First-principles data

DD-PBE0 on HSE06 geometries run on zincite (ZnO), Li(Zn)-V(Zn) associate, charge -2, spin 1/2, about C1 symmetry, nucleus: Zn with 4 O at 1.93 to 1.99 Å, 3.48 Å from the atom with the most spin finished: quadrupole coupling eQVzz/h of ⁶⁷Zn = -9.43 MHz, net spin on the atom (in its Voronoi cell) = -0.001 electrons
HSE06 hybrid DFT run on indium gallium zinc oxide InGaZnO4 (P2/m), Mn(Ga) center, Ga and Zn ordered in rows, charge +2, spin 1, about Cs symmetry, nucleus: Zn with 4 O at 1.95 to 2.12 Å, 3.38 Å from the atom with the most spin, mean of 2 alike finished: quadrupole coupling eQVzz/h of ⁶⁷Zn = 27.2 MHz, field-gradient asymmetry η = 0.22, net spin on the atom (in its Voronoi cell) = -0.003 electrons, net s spin on the atom (in its PAW sphere) = 0.001 electrons, net d spin on the atom (in its PAW sphere) = -0.004 electrons